DFT results

Within ωB97M-V/SMD//B3LYP-D4, the transition state in the aqueous cleavage of the In-P bond of In(OH)2(H2O)-PH2 (a cluster model of InP) by water (no further explicit waters, etchant at 1 mol/L, hydrolysis; at this point: In-O forms, In-P breaks and H transfer) is found to have a In-P Wiberg bond order (bond to the leaving group) of 0.20, an intrinsic atomic orbital charge on the central In of 1.60 e, an intrinsic atomic orbital charge on the leaving P of -0.34 e and a In-O Wiberg bond order (forming bond) of 0.27.